Computed values

We ran rev-vdW-DF2 on atomic N on Ru(0001) pre-covered by 1,1,1,5,5,5-hexafluoropentane-2,4-dionate at 1.3 per nm² (1.59 nm² cell, hfac: hexafluoroacetylacetonate) and found that its shortest bond from adsorbate N to surface Ru is 1.91 Å.